Simulation summary

CuAu-ordered GaSb₀.₅As₀.₅ (space group P4̄m2) (-1.6% biaxial strain parallel to (100)) was studied in optB88-vdW, where its strain energy per atom equals 4.845 meV per atom and its half-trace of the in-plane stress tensor (compression negative) equals -1.831 GPa.